cubic BaB6 (barium boride) in Pm-3m
functional: r²SCAN
Hill-averaged shear modulus GH: 138.8 GPa
aggregate Young's modulus Y (VRH): 318.1 GPa
elastic constant C11: 395.0 GPa
elastic constant C12: 26.93 GPa
elastic constant C44: 114.8 GPa
VRH Poisson's ratio: 0.146
experiment: Young's modulus = 385 GPa (CaB6 type)